First-principles data

Task: estimate the HSE06+D3(BJ) result for an O dangling bond (backed by one Si) with F in place of the O near the interface of amorphous SiO2 on monolayer MoS2 (1.5 Å from interface 1 on the amorphous SiO2 side) (remark: one site in one model; shallow levels aren't counted).
Answer: stable charge across the gap of monolayer MoS2 0.00 e

Q: What does HSE06+D3(BJ) give for an O vacancy near the a-Al2O3/monolayer-MoS2 interface (d = 4.8 Å from interface 2 into a-Al2O3, local coordination 3 × Al) (remark: one site in one model; shallow levels aren't counted; a lower structure may be missing)?
A: The stable charge across the gap of monolayer MoS2 is 2 e.